r2SCAN+rVV10 predicts that the band of the O-H stretch of weakly hydrogen-bonded OH bonded to Si (the higher in wavenumber of 2 such; 2 modes per cell) at the reacting site before the step O-H* + SiMe3(NMe2) → O-SiMe3* + HNMe2 on α-cristobalite SiO$_2$(101) surface with 4.9 single silanol groups per nm² (in-plane cell area of 1.6 nm²) (remark: such values missed their lab check in r2SCAN+rVV10) has a harmonic wavenumber (intensity-weighted mean) of 3773 cm-1 and a harmonic wavenumber with D in place of H of 2748 cm-1.
DFT (PBEsol) predicts that the band of the Ge-H stretch of GeH bonded to three Ge (2 modes per cell) beside the reacting site before the step B2H6(g) → BH3* + BH3(g) (at two bonded surface atoms (bare Ge and bare Ge)) on otherwise H-covered Ge(110) (1.4 nm² cell) has a harmonic wavenumber (intensity-weighted mean) of 1969 cm-1.
DFT (PBEsol) gives the band of the antisymmetric C-H stretch of CH3 bonded to N (the higher in wavenumber of 2 such; one mode per cell) at the reacting site before the step N-Hf(NH2)(NEtMe)2* + NH3 → N-Hf(NH2)2(NEtMe)* + HNEtMe (earlier: Hf(NEtMe)4 binds at N-H and loses NEtMe as HNEtMe, then NH3 replaces the grafted group's NEtMe with NH2, releasing HNEtMe) on β-Si$_3$N$_4$(0001) surface terminated with 6.0 NH$_2$ and 6.0 NH per nm² (in-plane cell area of 1.5 nm²) (remark: such values missed their lab check in r2SCAN+rVV10) a harmonic wavenumber of 2992 cm-1.
DFT (PBEsol) predicts that the band of the antisymmetric Pt-C stretch of CH3 bonded to Pt (one mode per cell) at the reacting site after the step Pt(MeCp)Me3 → C9H15Pt* + H* (Pt(MeCp)Me3 dissociates at a C-H bond of the ring's methyl) on Ir(111), with a quarter layer of O in fcc hollows (2×2) (1.0 nm² cell) (remark: such values missed their lab check in r2SCAN+rVV10; the product may have lower forms) has a harmonic wavenumber of 554 cm-1.
DFT (PBEsol) gives the band of the Hf-O stretch of OH bonded to two Hf (the higher in wavenumber of 2 such; 2 modes per cell) at the reacting site after the step O-HfCl3* + H2O → O-HfCl2(OH)* + HCl (earlier: HfCl4 binds at O-H and loses Cl as HCl) on a-HfO$_2$ terminated by OH at an areal density of 6.7 nm⁻² (in-plane cell area of 1.2 nm²) (remark: such values missed their lab check in r2SCAN+rVV10; one small patch, and a learned potential made the glass; the product may have lower forms; less sure, as it couples to atoms that were held) a harmonic wavenumber (intensity-weighted mean) of 517 cm-1.
HSE06 at r2SCAN's lattice gives a Ga vacancy complexed with a S-for-N substitution in gallium(III) nitride (charge -1, C1 but nearly Cs symmetry, local vibrational mode: the 2nd highest of 4, in a phonon gap) (remark: its lab check passed, but had no case like this) a harmonic wavenumber of 389 cm-1.
rev-vdW-DF2 gives the band of the C-C stretch of CH3 bonded to C (mixed with the rock of CH3 bonded to C; the higher in wavenumber of 2 such; 3 modes per cell) at the reacting site after the step Si-H* + Hf(NEtMe)4 → Si-Hf(NEtMe)3* + HNEtMe on Si(111) with each topmost Si atom capped by a single H (in-plane cell area of 1.2 nm²) (remark: the product may have lower forms) a harmonic wavenumber (intensity-weighted mean) of 1041 cm-1.
PBEsol at r2SCAN's lattice gives a H interstitial defect complexed with a P vacancy in indium(III) phosphide (charge +2, C3v symmetry, local vibrational mode: the highest of 2, mainly a stretch of In-H) a harmonic wavenumber (64-site cell, one k-point) of 1306 cm-1.
DFT (r2SCAN) predicts that a Te-for-As substitution complexed with a C-for-As substitution in aluminum arsenide (charge 0, Cs symmetry, local vibrational mode: the 10th highest of 13 found about its light atoms, mostly of atoms other than the defect's C, in a phonon gap) (remark: its lab check passed, but had no case like this; further local modes may be missing) has a harmonic wavenumber of 272 cm-1 and a harmonic wavenumber (¹³C in place of ¹²C at the defect's C) of 272 cm-1.
DFT (PBEsol) gives the band of the bend of SiH bonded to three Mo (the higher in wavenumber of 2 such; one mode per cell) at the reacting site before the step SiH3* → SiH2* + H* (earlier: SiH4 dissociates at its bond to H) on uncovered (110) face of molybdenum (in-plane cell area of 1.1 nm²) (remark: such values missed their lab check in r2SCAN+rVV10) a harmonic wavenumber of 616 cm-1.
PBEsol at r2SCAN's lattice gives a vanadium-for-Si substitution complexed with a Mg-for-Si substitution in 4H-silicon carbide (4H polytype, charge +1, Cs symmetry, local vibrational mode: the highest of 4, mostly of atoms other than the defect's Mg, in a phonon gap) (remark: its lab check passed, but had no case like this) a harmonic wavenumber of 653 cm-1.
r2SCAN+rVV10 gives the band of the C-C stretch of CH bonded to two C and Ru (the 3rd highest in wavenumber of 4 such; one mode per cell) at the reacting site after the step RuCp2 → Ru(C5H5)* + C5H5* on Ru(0001)-(2×2)-O (hcp hollow, 1/4 ML) (in-plane cell area of 1.0 nm²) (remark: such values missed their lab check in r2SCAN+rVV10; the product may have lower forms) a harmonic wavenumber of 1125 cm-1 and a harmonic wavenumber with D in place of H of 1067 cm-1.
rev-vdW-DF2 predicts that the band of the Al-N stretch of NH2 bonded to Al and Hf (one mode per cell) at the reacting site after the step N-H* + Hf(NMe2)4 → N-Hf(NMe2)3* + HNMe2 on (10$\bar{1}$0) face of AlN whose topmost Al atoms each carry one NH$_2$ and whose topmost N atoms each carry one H (in-plane cell area of 0.9 nm²) (remark: the product may have lower forms) has a harmonic wavenumber of 666 cm-1.